Calculated properties

delafossite CuInO2 (R-3m), (11-20) surface, 6.6 Å film / r2SCANh / CBM depth below vacuum: 3.82 eV
wurtzite boron phosphide, (10-10) facet, 5.5 Å film / PBEsol / CBM depth below vacuum: 4.59 eV
cadmium antimonide (CdSb) (Pbca), (001) facet, 13.1 Å film / PBE+D3(BJ) / CBM depth below vacuum: 3.99 eV
BiSbSe<sub>2</sub>Te, S<sub>Se</sub> center (next to 1 Bi and 2 Sb) in a sheet, 1 in 8 / PBE+D3(BJ) (remark: doubtful) / CBM depth below vacuum: 4.67 eV
lanthanum lutetium oxide (LaLuO<sub>3</sub>) (P2<sub>1</sub>/m), (010) facet, 7.5 Å film / PBEsol (remark: doubtful: the cells may differ in a second way, such as a distortion that only some of them made, so their differences needn't come from the stated change) / CBM depth below vacuum: 1.44 eV
Sb2AsS2 (C2/m), (110) surface, 3.7 Å film / PBEsol / CBM depth below vacuum: 4.89 eV
PtS2 (P-3m1), sheet, 2 layers / PBE / CBM depth below vacuum: 4.73 eV
CdZn<sub>2</sub>Se<sub>3</sub> (P6<sub>3</sub>mc), (10-10) facet, 7.1 Å film / PBEsol / CBM depth below vacuum: 4.09 eV
yttrium orthoaluminate (YAlO<sub>3</sub>) (R-3c), (11-20) facet, 7.9 Å film / PBEsol / CBM depth below vacuum: 2.49 eV
BiSbTe<sub>3</sub> (R3m), atomically thin sheet, 2 layers / PBE+D3 (remark: doubtful) / CBM depth below vacuum: 4.19 eV
wurtzite mercury telluride (P6<sub>3</sub>mc), (10-10) facet, 4.0 Å film / PBEsol / CBM depth below vacuum: 4.03 eV [measured: HgTe (F-43m): electron affinity 5.5 eV]
ordered ZnS<sub>0.2</sub>Se<sub>0.8</sub> (I-4m2), (100) facet, 7.9 Å film / PBEsol / CBM depth below vacuum: 3.77 eV